r2SCAN+rVV10 gives ScTeS (No. 63) a plasma frequency of 3.75 eV, a rms Fermi velocity of 7.21 ×10⁵ m/s, a resistivity times mean free path of 27.7 ×10⁻¹⁶ Ω m², a lowest plasma frequency of 1.40 eV, a highest plasma frequency of 6.15 eV and a resistivity times mean free path along best axis of 11.2 ×10⁻¹⁶ Ω m².
r²SCAN predicts that VPt2Zn (No. 123) has a plasma frequency of 4.15 eV, a rms Fermi velocity of 5.10 ×10⁵ m/s, a resistivity times mean free path of 15.8 ×10⁻¹⁶ Ω m², a lowest plasma frequency of 4.15 eV, a highest plasma frequency of 4.16 eV and a resistivity times mean free path along best axis of 15.3 ×10⁻¹⁶ Ω m².
r²SCAN gives Y3Cu2Ga3 (No. 63) a plasma frequency of 3.14 eV, a rms Fermi velocity of 3.83 ×10⁵ m/s, a resistivity times mean free path of 20.6 ×10⁻¹⁶ Ω m², a lowest plasma frequency of 2.40 eV, a highest plasma frequency of 4.11 eV and a resistivity times mean free path along best axis of 12.4 ×10⁻¹⁶ Ω m².
r²SCAN predicts that V5Cr4Rh (No. 123) has a plasma frequency of 3.97 eV, a rms Fermi velocity of 3.36 ×10⁵ m/s, a resistivity times mean free path of 12.4 ×10⁻¹⁶ Ω m², a lowest plasma frequency of 3.04 eV, a highest plasma frequency of 4.36 eV and a resistivity times mean free path along best axis of 10.4 ×10⁻¹⁶ Ω m².
r²SCAN predicts that Ta4Ge2C (Pbam) has a plasma frequency of 3.47 eV, a rms Fermi velocity of 4.44 ×10⁵ m/s, a resistivity times mean free path of 19.8 ×10⁻¹⁶ Ω m², a lowest plasma frequency of 3.10 eV, a highest plasma frequency of 4.03 eV and a resistivity times mean free path along best axis of 16.4 ×10⁻¹⁶ Ω m².
r²SCAN gives La3NiGa10 (No. 47) a plasma frequency of 3.32 eV, a rms Fermi velocity of 5.41 ×10⁵ m/s, a resistivity times mean free path of 25.6 ×10⁻¹⁶ Ω m², a lowest plasma frequency of 2.01 eV, a highest plasma frequency of 3.82 eV and a resistivity times mean free path along best axis of 19.4 ×10⁻¹⁶ Ω m².
r²SCAN predicts that Co5Ni3 (No. 65) has a plasma frequency of 6.66 eV, a rms Fermi velocity of 4.55 ×10⁵ m/s, a resistivity times mean free path of 7.42 ×10⁻¹⁶ Ω m², a lowest plasma frequency of 6.59 eV, a highest plasma frequency of 6.73 eV and a resistivity times mean free path along best axis of 7.17 ×10⁻¹⁶ Ω m².
r²SCAN predicts that ScRuPdIn (No. 216) has a plasma frequency of 3.23 eV, a rms Fermi velocity of 4.85 ×10⁵ m/s and a resistivity times mean free path of 25.0 ×10⁻¹⁶ Ω m².
r²SCAN gives Ca2Pd3Au9 (C222) a plasma frequency of 3.96 eV, a rms Fermi velocity of 7.43 ×10⁵ m/s, a resistivity times mean free path of 24.2 ×10⁻¹⁶ Ω m², a lowest plasma frequency of 3.26 eV, a highest plasma frequency of 4.34 eV and a resistivity times mean free path along best axis of 20.0 ×10⁻¹⁶ Ω m².
r²SCAN predicts that MgZrCu2 (No. 194) has a plasma frequency of 3.77 eV, a rms Fermi velocity of 4.13 ×10⁵ m/s, a resistivity times mean free path of 15.5 ×10⁻¹⁶ Ω m², a lowest plasma frequency of 3.61 eV, a highest plasma frequency of 4.06 eV and a resistivity times mean free path along best axis of 13.6 ×10⁻¹⁶ Ω m².
r²SCAN gives Y3ScO (No. 221) a plasma frequency of 2.42 eV, a rms Fermi velocity of 2.46 ×10⁵ m/s and a resistivity times mean free path of 21.7 ×10⁻¹⁶ Ω m².
r²SCAN predicts that Mg4RhIrIn2 (No. 187) has a plasma frequency of 5.29 eV, a rms Fermi velocity of 6.25 ×10⁵ m/s, a resistivity times mean free path of 12.4 ×10⁻¹⁶ Ω m², a lowest plasma frequency of 4.52 eV, a highest plasma frequency of 5.63 eV and a resistivity times mean free path along best axis of 11.6 ×10⁻¹⁶ Ω m².